{"compound": "I4/mmm ZrH2(101) on Fm-3m Au(111), fit 3", "method": "r2SCAN+rVV10", "work of separation [J/m²]": 2.26, "shortest distance across [Å]": 2.14, "contact potential [eV]": -1.40}
{"compound": "PtP2 (110) on top of cubic GaN (110)", "method": "r2SCAN+rVV10", "work of separation [J/m²]": 2.02, "shortest distance across [Å]": 1.67, "interface dipole [eV]": 0.528}